[SCAN] (010)-oriented orthorhombic Ga3P2As surface [Imm2, #44], film 11.8 angstroms in thickness: calculated smallest direct gap = 1.657 eV
[PBE] (11-20)-oriented CuPt-ordered In0.5Ga0.5As surface, film 4.2 angstroms in thickness: calculated smallest direct gap = 1.732 eV [experiment: bulk In0.5Ga0.5As (alloy, F-43m): band gap = 0.81 eV]